DFT results

hydroxylated wurtzite ZnO(0001), with 5.6 bridging OH per nm², surface Zn atom (bonded to 4 O, and to O of the adsorbate; 1.1 Å below the adsorbate-free surface's top heavy atom) beside the adsorbed product of the step OH* + CF3COOH → O2CCF3* + H2O, coverage 0.92 per nm² / r2SCAN ΔSCF on r2SCAN+rVV10 geometries (remark: its lab check passed, but had no case like this; the slab has an unscreened polarization field; the product may have lower forms) / final-state component of the Zn 2p3/2 CLS (referenced to the substrate line) 0.37 eV